formula  case  method  remark  energy of the transition state relative to the neutral passivated site alone and a hole at the valence edge of 4H-SiC [eV]  energy of the final state relative to the neutral passivated site alone and a hole at the valence edge of 4H-SiC [eV]
near-interface Si dangling bond backed by three C, SiO2 on the polar faces of 4H-SiC, model 3  0.6 Å into the 4H-SiC from interface 1, the Si face, (0001), of 4H-SiC against SiO2, total charge +1, reaction: Si-H → bare Si + H in a nearby bond  hybrid DFT (HSE06)  one path at one site in one model; the bonds that change differ from those named; this method missed its lab check  1.98  1.00